Pd3P (Pnma); r2SCAN; N(E) within ~0.4 eV of EF: 0.349 states/eV per atom
ScAlCTe (R3m), (11-20) surface, 7.6 Å film; PBEsol; computed band-gap energy: 0.66 eV
(11-20)-oriented ordered Sn0.5Ge0.5 surface (P63mc), H-passivated thin film, t = 4.3 Å; PW91; E_surf with the bulk solid and H2 molecules as reference states: 0.285 J m⁻²
(001)-oriented NaCl-type thallium monoiodide surface, 14.2 Å thick; HSE06; VBM depth below vacuum: 5.86 eV [lab value: TlI (Cmcm): ionisation energy 5.6 eV (photoelectric emission)]
SnGeSeTe (P21/m); LDA (remark: doubtful); conduction-band effective mass: 0.18 m₀
(11-20)-oriented InAuNiSn surface (P3m1), 4.2 Å thick; PBE; average nearest-neighbor distance: 2.585 Å; z_max − z_min of the slab's atomic positions: 3.163 Å; shortest interatomic distance: 2.572 Å
t-zirconium(IV) oxide, nitrogen substituting for oxygen, substituted fraction x = 1/16; SevenNet-0 (machine-learned potential); energy of substitution: 5.10 eV
α-tin(II) oxide (P4/nmm), atomically thin sheet, N = 2 layers; rVV10; computed Eg^dir: 2.128 eV [lab value: bulk SnO (P4/nmm): smallest direct gap 2.5 eV]
InGaZnO4 (R3m), N substituting for O (next to 3 In and 1 Zn), 1 in 16; r2SCAN+D3(BJ)-ATM; total magnetic moment per cell: 1 μB; largest local spin magnetic moment μ_spin: 0.485 μB
(100)-oriented α-anhydrous cadmium sulfate surface (Pmn21), 6.6 Å thick; PBE+D3; surface energy σ: 0.62 J m⁻²
cubic perovskite strontium titanium trioxide, neutral oxygen monovacancy, simulation box of 40 atoms; PBEsol; computed widest DOS gap near the Fermi level EF: 2.011 eV; computed highest occupied to lowest unoccupied eigenvalue gap: 0.000 eV [lab value: undoped SrTiO3 (cubic perovskite, Pm-3m): band gap 3.2 eV]
Pt2GeSi, (100) film, about 7 Å thick (on the ordered crystal's own axes), with Sn for the outermost Ge; r2SCAN+SOC; work function Φ: 4.79 eV
In4GaSb3P2 (Imm2); PBEsol; energy of mixing ΔE_mix (reference states: In4GaP5 and In4GaSb5, both in space group Imm2): 23.48 meV atom⁻¹
TaNbAsP (Pc), (010) surface, 14.3 Å film; r2SCAN; surface energy σ: 2.04 J m⁻²
TaNbAl6 (C2/m); r2SCAN (remark: doubtful: it includes the strain energy of another functional's geometry); enthalpy of formation: -0.43 eV/atom
Au, (111) film, about 12 Å thick, with Pd for the outermost Au; PBEsol; work function Φ: 5.35 eV